{"formula": "GeSi3", "sg": "C2, No. 5", "case": "(100) slab, 10.1-Å-thick slab passivated with hydrogen", "xc": "r2SCAN meta-GGA", "electron affinity [eV]": 3.78}